Computed values

| Formula | System | Theory | Remark | Result |
|---|---|---|---|---|
| methylated a-SiO2 representing SiOCH, with surface densities of 2.8 nm⁻² for Si-CH3 and 1.4 nm⁻² for OH | bis(dimethylamino)dimethylsilane adsorbed, 1.45 nm² surface unit cell | transition-state theory on HSE06-D3(BJ)//r2SCAN+rVV10 | not checked against measurements; one patch of a glass that a learned potential made; the slab may have a lower form | Arrhenius activation energy of molecular desorption (250 °C) 0.86 eV; log10 of the rate constant of molecular desorption in s⁻¹ (150 °C) 8.0; log10 of the rate constant of molecular desorption in s⁻¹ (250 °C) 10.0; log10 of the rate constant of molecular desorption in s⁻¹ (350 °C) 11.3; log10 of the rate constant of molecular desorption in s⁻¹ (450 °C) 12.2 |
| amorphous Si3N4 with 4.3 NH2 and 4.3 NH per nm² | bis(cyclopentadienyl)dimethylhafnium adsorbed on a full inhibitor layer of butanal (bound by butanal → C4H8O*; 0.9 per nm²), 1.16 nm² cell | transition-state theory on HSE06-D3(BJ)//r2SCAN+rVV10 | not checked against measurements; one patch of a glass that a learned potential made; the slab has a lower form; with estimated vibrations | Arrhenius activation energy of molecular desorption (250 °C) 0.87 eV; log10 of the rate constant of molecular desorption in s⁻¹ (150 °C) 7.3; log10 of the rate constant of molecular desorption in s⁻¹ (250 °C) 9.4; log10 of the rate constant of molecular desorption in s⁻¹ (350 °C) 10.7 |